near-interface O vacancy in interface model 2 of SiO2 on Si(001), 1.4 Å into the Si from interface 1, total charge 0, reaction: Si-Si + H2 → Si-H + H-Si
functional: r2SCAN+rVV10 + transition-state theory with a kT/h prefactor
remark: one path at one site in one model; may include a change elsewhere in the stack; not checked against measurements
base-10 logarithm of the reverse rate constant (s⁻¹) including zero-point energy at 125 °C: -8.2
base-10 logarithm of the reverse rate constant (s⁻¹) including zero-point energy at 400 °C: 0.6

single O vacancy near where noncrystalline Al2O3 meets the (11-20) face of ZnO, 0.5 Å into the amorphous Al2O3 from interface 1, total charge +2, reaction: H in the O vacancy + H on a nearby anion → the vacancy + H2
functional: HISS + transition-state theory with a kT/h prefactor
remark: one path at one site in one model; the products have a lower arrangement; not checked against measurements
base-10 logarithm of the reverse rate constant (s⁻¹) including zero-point energy at 125 °C: 9.0
base-10 logarithm of the reverse rate constant (s⁻¹) including zero-point energy at 400 °C: 10.8

ordinary Si-Si bond close to the interface of SiO2 with Si0.5Ge0.5(001) coherently strained to Si, 1.6 Å into the Si0.5Ge0.5 from interface 1, total charge 0, reaction: Si-Si + HF → Si-F + H-Si
functional: r2SCAN + transition-state theory with a kT/h prefactor
remark: one path at one site in one model; the products have a lower arrangement; not checked against measurements
base-10 logarithm of the reverse rate constant (s⁻¹) including zero-point energy at 125 °C: -7.1
base-10 logarithm of the reverse rate constant (s⁻¹) including zero-point energy at 400 °C: 1.3

a Si dangling bond (backed by two C and one N) near the interface of nitrided SiO2 on 4H-SiC(11-20), 0.6 Å into the 4H-SiC from interface 1, total charge 0, reaction: Si• + H2O → Si-OH + H
functional: r2SCAN + transition-state theory with a kT/h prefactor
remark: one path at one site in one model; an end point may not be fully relaxed; more than one step, with one saddle converged; the path dips below its end; not checked against measurements
base-10 logarithm of the reverse rate constant (s⁻¹) including zero-point energy at 125 °C: 1.7
base-10 logarithm of the reverse rate constant (s⁻¹) including zero-point energy at 400 °C: 6.5

regular Si-O bond near the interface of SiO2 on the polar faces of GaN, 1.3 Å into the amorphous SiO2 from interface 1, the Ga face, (0001), of GaN against SiO2, total charge 0, reaction: Si-O + H2O → Si-OH + H-O
functional: r2SCAN + transition-state theory with a kT/h prefactor
remark: one path at one site in one model; an end point may not be fully relaxed; more than one step, with one saddle converged; the products have a lower arrangement; not checked against measurements
base-10 logarithm of the reverse rate constant (s⁻¹) including zero-point energy at 125 °C: -12.9
base-10 logarithm of the reverse rate constant (s⁻¹) including zero-point energy at 400 °C: -2.1

O vacancy near the interface of amorphous Al2O3 on bixbyite In2O3(001), 2.5 Å into the bixbyite In2O3 from interface 2, total charge +1, reaction: H in the O vacancy → the vacancy + H on a nearby anion
functional: HISS + transition-state theory with a kT/h prefactor
remark: one path at one site in one model; the products have a lower arrangement; not checked against measurements
base-10 logarithm of the reverse rate constant (s⁻¹) including zero-point energy at 125 °C: 5.1
base-10 logarithm of the reverse rate constant (s⁻¹) including zero-point energy at 400 °C: 8.5

V_O defect in the interface region of a-HfO2 on a-InGaZnO4, 1.9 Å into the amorphous HfO2 from interface 1, total charge +2, reaction: H in the O vacancy + H on a nearby anion → the vacancy + H2
functional: HISS + transition-state theory with a kT/h prefactor
remark: one path at one site in one model; not checked against measurements
base-10 logarithm of the reverse rate constant (s⁻¹) including zero-point energy at 125 °C: 6.9
base-10 logarithm of the reverse rate constant (s⁻¹) including zero-point energy at 400 °C: 9.6

Si_3≡Si• defect near the interface of the HfO2/SiO2/Si(001) stack, 0.4 Å into the Si from interface 1, the upper (001) face of Si against SiO2, total charge +1, reaction: Si-H → bare Si + H in a nearby bond
functional: HSE06 + transition-state theory with a kT/h prefactor
remark: one path at one site in one model; the products have a lower arrangement; this method missed its lab check
base-10 logarithm of the reverse rate constant (s⁻¹) including zero-point energy at 125 °C: 5.8
base-10 logarithm of the reverse rate constant (s⁻¹) including zero-point energy at 400 °C: 8.9